Hg2ZnS3 (#156) | HSE06 hybrid DFT | computed min. direct gap 0.97 eV | bandgap calculated with spin–orbit coupling (SOC) 0.96 eV | computed SOC-corrected minimum direct gap 0.96 eV